Computed values

tetragonal ordered RhNiAs0.5P0.5 (space group P4mm), Ir-for-Rh substitution (next to 1 P), 1-in-8 replacement | rVV10 | density of states within about 0.4 eV of the Fermi level 0.295 states/eV per atom
Rh4Cu5 (space group I4/mmm) | r2SCAN+rVV10 | density of states within about 0.4 eV of the Fermi level 1.046 states/eV per atom
Co3Ni5 (space group P2/m) | PBEsol+DMFT | theoretical band gap 0.00 eV
rhombohedral Sr2IrGe (space group R3m), Ni-for-Ir substitution, 14.3% Ni-doped | DFT (r2SCAN) | lattice constant a 4.273 Å | lattice constant c 24.89 Å | mean distance from the doped site to its 3 nearest neighbours 2.409 Å | change in volume per atom -0.848 %
hexagonal Y2SnC (space group P6_3/mmc), (11-20)-oriented surface, film 9.0 angstroms in thickness | EV93 | density of states within about 0.2 eV of the Fermi level 0.417 states/eV per atom
hexagonal SrPd3Cu2 (space group P6/mmm) | DFT-PBEsol | density of states within about 0.4 eV of the Fermi level 0.517 states/eV per atom
orthorhombic PtPd8Sn2 (space group Immm) | DFT (r2SCAN) | theoretical band gap 0.00 eV
orthorhombic Ti5NbRu6 (space group Immm), (001)-oriented surface, film 6.5 angstroms in thickness | hybrid DFT (HSE06) (remark: doubtful: it includes the strain energy of another functional's geometry) | surface energy 2.93 J/m2
orthorhombic ZrSe (space group Cmcm) | mBEEF | volume 19.7 Å³/atom
tetragonal BaIrPtGa2 (space group P4/nmm), (100)-oriented surface, film 6.6 angstroms in thickness | r2SCAN+SOC | surface energy 1.04 J/m2
Mg6CoNiO8 (space group P4/mmm) | DFT (r2SCAN) | largest spin moment on one atom 2.671 μB
trigonal ordered Mg0.5Zn0.5S (space group P3m1), (11-20)-oriented surface, film 3.9 angstroms in thickness | hybrid DFT (HSE06) | electron affinity 2.77 eV
monoclinic FeAuSb4 (space group P2/m), (110)-oriented surface, film 12.5 angstroms in thickness | DFT-PBEsol | density of states within about 0.2 eV of the Fermi level 0.396 states/eV per atom
La3Sc3As2S (space group Cm) | DFT-PBEsol | density of states within about 0.4 eV of the Fermi level 1.143 states/eV per atom | highest zone-centre vibration of the computed cell 306.8 cm⁻¹ | Poisson's ratio (Hill average) 0.279 | longitudinal speed of sound in a polycrystal 4.346 km/s | transverse speed of sound in a polycrystal 2.405 km/s | elastic Debye temperature 274.3 K
orthorhombic Bi2SbAu3F18 (space group Immm) | DFT-PBEsol | theoretical band gap 0.00 eV
rhombohedral Ba2Pt6GaAs (space group R-3m), neutral missing Pt atom, 30-atom host supercell, chemical potentials taken from the elemental phases | DFT (r2SCAN) | defect formation energy 0.72 eV
monoclinic ordered Sn0.5Ge0.5S0.5Se0.5 (space group P2_1/m) | r2SCAN+rVV10 | hole mass (harmonic mean over directions) 0.326 m_e
Sb2AsSe2 (space group C2/m) | vdW-DF2 | density of states within about 0.4 eV of the Fermi level 0.076 states/eV per atom
SrSn2Te3 (space group Immm) | DFT-PBEsol | lowest optical phonon at the zone centre (negative if imaginary) 17.33 cm⁻¹
rhombohedral Pd2Ni2Zn3 (space group R-3m) | DFT-PBEsol (remark: without LO-TO splitting) | top optical phonon 233 cm-1
monoclinic BaPt2AsSb (space group P2_1/m) | hybrid DFT (HSE06) (remark: doubtful: it includes the strain energy of another functional's geometry) | energy of formation -0.96 eV/atom
Ge11Si5 (space group P1), As substituting for Ge (site 1 of 11), 1 in 44 | hybrid DFT (HSE06) | theoretical widest gap near the Fermi level 0.987 eV | theoretical gap between filled and empty levels 0.000 eV
rhombohedral platinum sesquisulfide (space group R-3m), neutral missing S atom (site 3 of 3), 40-site supercell, μ_Pt at the Pt-rich limit | rMS-RPBEl (remark: doubtful: it includes the strain energy of another functional's geometry) | defect formation energy 0.90 eV
hexagonal NaGeP (space group P6_3mc), (11-20)-oriented surface, film 7.2 angstroms in thickness | hybrid DFT (HSE06) | mean distance to the nearest neighbour 2.514 Å | distance between the film's outermost nuclei 5.666 Å | shortest distance between two atoms 2.290 Å